Task: estimate the DFT-HSE06 result for Y on Si's site in diamond cubic Si [Fd-3m] (charge 0, spin 1/2, about C1 symmetry, nucleus: Si with 4 Si at 2.35 to 2.36 Å, 5.32 Å from the atom with the most spin) (remark: sensitive to the k-mesh).
Answer: site spin magnetisation (Voronoi-cell integration) 0.029 electrons, s-projected spin magnetization within the atom's PAW sphere 0.003 electrons and N_p↑ − N_p↓ in the atom's PAW sphere 0.012 electrons